Simulation summary

[hybrid DFT (HSE06)] Sn5ZnS3Se3 (R3, No. 146): calculated minimum direct energy gap = 1.294 eV
[DFT-PBEsol] ScZn3InO6 (R3m, No. 160), at 4 GPa (remark: without LO-TO splitting): ω_max(Γ) = 691 1/cm
[hybrid DFT (HSE06)] NaYOsH6 (F-43m, No. 216), at 4 GPa: calculated minimum direct energy gap = 4.240 eV
[BLYP] MgSc2HfO6 (R-3, No. 148): volume = 12.8 Å3/atom
[hybrid DFT (HSE06)] V2C (P-31m): bulk elastic modulus = 284 GPa
[DFT-PBEsol] Rb2NaZnF6 (Fm-3m, No. 225): volume = 15.0 Å3/atom
[PBEsol+D3(BJ)] Ba4Sn2SeS7 (P1, No. 1) (remark: doubtful: it includes the strain energy of another functional's geometry): formation energy per atom = -1.64 eV atom⁻¹
[DFT (LDA)] ZrMoS4 (Pm, No. 6) (remark: doubtful: it includes the strain energy of another functional's geometry): formation energy per atom = -1.19 eV atom⁻¹
[DFT-PBEsol] Y2Mn3FeAl4C2 (Fmmm, No. 69): bulk elastic modulus = 155 GPa
[LDA+SOC] HfRuRh2B (P4/mmm, No. 123) (remark: doubtful: it includes the strain energy of another functional's geometry): formation energy per atom = -0.66 eV atom⁻¹
[PET-OMat-S (machine-learned potential)] Mn2AuGe (P4/mmm): bulk elastic modulus = 74 GPa
[DFT-PBEsol] Li2SnSe3 (Imm2, No. 44): reciprocal of the direction-averaged inverse hole effective mass = 1.118 m0, shear modulus (VRH average) = 8.55 GPa, polycrystalline Young's modulus (Hill) = 23.34 GPa, Poisson's ratio from the Hill-averaged bulk and shear moduli = 0.364, polycrystalline longitudinal elastic wave velocity vl = 3.135 km/s
[MS0] Cu2In (C2/c, No. 15): electronic density of states near the Fermi level (within about 0.4 eV) = 0.271 states/eV per atom
[r2SCAN-L] BaAg2Se2 (I4/mmm): volume = 25.2 Å3/atom
[hybrid DFT (HSE06)] Nb5Ag (Cmmm), +1.5% uniaxial strain along [100]: volume = 17.9 Å3/atom
[hybrid DFT (HSE06)] ordered HfGa0.5Al0.5 (Fm-3m, No. 225): lowest zone-center optical phonon frequency (negative if imaginary) = 110.3 1/cm